Computed values

At the r2SCAN meta-GGA level, orthorhombic TbFe2SiC in Cmcm shows a theoretical density of 7.58 g/cm3, a formation energy with respect to competing phases of -12 meV atom⁻¹ and a density of states at the Fermi level of 0.33 per eV per atom.